Crystal	Space group	Method	Remark	Result	measured
IrCa3	Cmcm	r2SCAN+rVV10	-	bulk modulus 31 GPa	-
BiTl5F8	R-3m	HSE06	-	theoretical lowest direct bandgap 4.37 eV; theoretical electronic band gap E_g with SOC included 3.99 eV; theoretical minimum vertical band gap in the presence of SOC 3.99 eV	-
C13H11ClN2O2	P-1	r2SCAN+rVV10	-	H–N nearest-neighbor distance 1.02 angstrom; C–H nearest-neighbor distance 1.08 angstrom; C–O nearest-neighbor distance 1.24 angstrom; C–C nearest-neighbor distance 1.36 angstrom; C–Cl nearest-neighbor distance 1.74 angstrom	-
GaCu3Ti	Cmcm	r²SCAN	metallic, and in good metals electrons carry most of the heat	B/G 2.88; speed of sound (longitudinal) 5.28 km/s; transverse speed of sound 2.57 km/s; mean acoustic wave velocity 2.89 km/s; Debye temperature T_D 367 K; minimal lattice thermal conductivity (k_min) 1.1 W/(m K)	-
LaSrO2At	P2_1/m	r2SCAN+rVV10	-	n(La 5d) per atom summed over filled states 1.3; La 5d-band center vs. VBM (occupied states) -1.61 eV; n(La 4f) per atom summed over filled states 0.2; La 4f-band center vs. VBM (occupied states) -0.80 eV; n(O 2p) per atom summed over filled states 4.9; O 2p-band center vs. VBM (occupied states) -1.02 eV	-
Sr7Ca	Fm-3m	r²SCAN	-	avg. Im ε_inter for λ from 800 to 2500 nm 24	-
Fe2TlCl8	C2/m	r2SCAN+U+rVV10	-	Tl-site V_zz 8.19 ×10²¹ V/m²; asymmetry parameter η of the Tl EFG tensor 0.86; Fe-site V_zz -4.89 ×10²¹ V/m²; asymmetry parameter η of the Fe EFG tensor 0.19	-
PaSrLi2Cl8	Cmmm	r2SCAN+rVV10	-	m_e* along c 4.2 mₑ; effective mass of electrons along the crystallographic a axis 30 mₑ; effective electron mass in the b direction 36 mₑ	-
ZrCu2Te2S	C2/m	r²SCAN	-	density of states at the Fermi energy including spin-orbit interaction 0.04 per eV per atom	-
KHfON	Pca21	r²SCAN	-	mean K Bader volume 21.1 Å^3; mean Hf Bader volume 13.1 Å^3; mean O Bader volume 21.6 Å^3; mean N Bader volume 19.1 Å^3	-
NpPtRbS3	Cmcm	r2SCAN+rVV10	-	Pt 5d partial density of states at the Fermi level per eV per Pt atom 0.46; Np 6d partial density of states at the Fermi level per eV per Np atom 0.045; Np 5f partial density of states at the Fermi level per eV per Np atom 0.53; S 3p partial density of states at the Fermi level per eV per S atom 0.18	-
La3Mo2O10	P1	r2SCAN+U shifted to the HSE06 gap	-	static refractive index n(0) 2.23; clamped-ion dielectric permittivity ε(∞) 4.97; refractive index n (λ = 589 nm) 2.24; birefringence Δn at long wavelengths 0.114; Δn(589 nm) 0.148; direct absorption edge (α = 1 μm⁻¹) 1.62 eV	-
Rb2Ag2GeSe4	Fddd	HSE06	-	theoretical E_g 2.19 eV	Rb2Ag2GeSe4 (orthorhombic): band gap 1.83 eV
manganese disilicide (MnSi2)	P4/mmm	r2SCAN + SOC	-	MCA constant -0.46 MJ/m³; MCA energy -0.11 meV per magnetic atom	-
Li4Mn3FeB4O12	P1	r2SCAN+U shifted to the HSE06 gap	-	direct absorption edge (α = 1 μm⁻¹) 5.00 eV; theoretical absorption threshold measured from the band-gap energy 1.11 eV; direct absorption edge (α = 10 μm⁻¹) 6.15 eV; direct absorption coefficient at 589 nm 0.00 per μm; theoretical maximum power conversion efficiency of a 0.5 μm thick solar cell from direct absorption 0.0 %	-
NiTi2P3O12	R-3c	r2SCAN+U	-	cell volume per atom 12.1 Å^3/atom	-
Ga5CuCo6	Immm	r²SCAN	-	mean Co Bader volume 11.8 Å^3; mean Cu Bader volume 11.1 Å^3; mean Ga Bader volume 11.5 Å^3	-
SrMgRuGa2	P4/mmm	r²SCAN	-	free-carrier plasma energy without interband screening 3.03 eV; minimum Drude plasma frequency over polarization directions 2.97 eV; ħω of the lowest plasmon 0.78 eV; onset of interband transitions 0.63 eV; above-plasmon transparency window width 0.00 eV; solar-weighted absorptance of an optically thick sample 62 %	-
AmRb2Br6	C2/m	HSE06	-	theoretical lowest direct bandgap 1.16 eV	-
Pd3LaSi	P4mm	r²SCAN	metallic, and in good metals electrons carry most of the heat	carrier thermal conductivity at 300 K according to the Wiedemann–Franz law 20 W/(m K); B/G 3.56; speed of sound (longitudinal) 4.41 km/s; transverse speed of sound 1.99 km/s; mean acoustic wave velocity 2.25 km/s; Debye temperature T_D 252 K; minimal lattice thermal conductivity (k_min) 0.66 W/(m K)	-
Sc2TeS	P6_3/mmc	r²SCAN	-	cell volume per atom 21.0 Å^3/atom	-
La2H4Po	R-3m	r²SCAN	-	formation energy relative to the convex hull 2 meV/atom; atomization energy per atom 3.71 eV/atom; density ρ 6.74 g/cm³; formation energy per atom including spin-orbit coupling -0.916 eV/atom	-
TiCsSe2S	P-1	r2SCAN+rVV10	-	Ti–S nearest-neighbor distance 2.30 angstrom; Ti–Se nearest-neighbor distance 2.41 angstrom; Se–Se nearest-neighbor distance 2.43 angstrom; Cs–S nearest-neighbor distance 3.47 angstrom	-
In3ZnSr2	Cm	r²SCAN	-	shear modulus 28.8 GPa; Young's modulus (Y) 70.0 GPa; Poisson's ratio σ 0.21; density ρ 5.76 g/cm³; hydrostatic bulk modulus 40.6 GPa; universal anisotropy 0.22	-